DFT results

KMn3O6 [C2/c] by r2SCAN+U (remark: the magnetic order is undecided) => net magnetic moment μ 1.00 Bohr magnetons per atom
NaRbO [P4/nmm, no. 129] by HSE06 hybrid DFT => calculated smallest direct band-gap energy E_g,dir 3.80 eV
stannite HgCu2SiTe4 by r2SCAN+rVV10 => theoretical density 6.53 g cm⁻³, decomposition energy (negative if stable) 0 meV/atom, energy of cohesion 3.11 eV per atom; vs experimental value: density 6.551 g/cm³ (stannite, 300 K, X-ray)
OsSc3C4 [Immm, no. 71] by r2SCAN meta-GGA => E_form -0.55 eV per atom
Zn3MgO4 [Cm, no. 8] by diffusion Monte Carlo on cohesion (with LDA's fixed nodes) => DMC atomization energy per atom 4.21 eV per atom
Li11Mn12B12O36 [P1, no. 1] by r2SCAN+U (remark: the magnetic order is undecided) => net magnetic moment μ 0.01 Bohr magnetons per atom
defect chalcopyrite In2CdTe4 by r2SCAN meta-GGA => r2SCAN-calculated ε_inf 8.75
SnPtY2 [P4/mmm, no. 123] by r2SCAN+rVV10 => theoretical density 8.61 g cm⁻³, energy of cohesion 5.55 eV per atom, DOS at the Fermi level 0.407 per eV per atom